germanium, vanadium interstitial, at the measured lattice, charge +1, spin 2, about Td symmetry, nucleus: Ge with 4 Ge at 2.45 to 2.51 Å and 1 V at 2.85 Å, 2.85 Å from the atom with the most spin, mean of 6 alike; PBEsol on HSE06 geometries (remark: not a gapped ground state in this method; the isotropic part lacks core polarization); isotropic component of the germanium-73 hyperfine tensor: -1.78 MHz; b(⁷³Ge) (hyperfine tensor with A∥ = a + 2b): -0.93 MHz
elemental silicon (Fd-3m), Ru interstitial at the 90° Shockley partial dislocation, Burgers vector 1/6⟨112⟩, line along ⟨110⟩, glide plane (111), core structure: glide set, with the double-period reconstruction, one defect per 15.4 Å of line; dielectric-dependent r²SCAN hybrid on r²SCAN geometries (remark: the same calculation in r2SCAN missed its lab check); dislocation binding energy of the defect with charge 0, positive if attractive: 0.52 eV